We ran DFT-PBE on CsCl-type PtHf (110) and found that its surface energy is 1.40 J/m2.

We ran DFT-r2SCAN on ζ-Fe2N-type ditungsten carbide (102) and found that its surface energy is 2.74 J/m2.

When marcasite-type nickel diselenide (101) (Pnnm) is calculated with r2SCAN+rVV10, the surface energy is 0.61 J/m2.

When orthorhombic Mg4NdCa2Ge4 (011) (Immm) is calculated with DFT-r2SCAN, the surface energy is 0.66 J/m2.

When the (10-1) surface of LiAuO2 (C2/m) is calculated with r2SCAN+rVV10, the surface energy is 0.53 J/m2.

When tetragonal Sr12O11 (001) (P4/mmm) (alternative termination) is calculated with r2SCAN+rVV10, the surface energy is 0.70 J/m2.

When half-Heusler BiPdZr (100) is calculated with r2SCAN+rVV10, the surface energy is 1.05 J/m2.

We ran DFT-PBE on tetragonal ZrLaAs (001) (P4/nmm) and found that its surface energy is 0.58 J/m2.